Task: estimate the HSE06 hybrid DFT result for TiSn3O8 (space group Immm).
Answer: calculated band gap 3.8 eV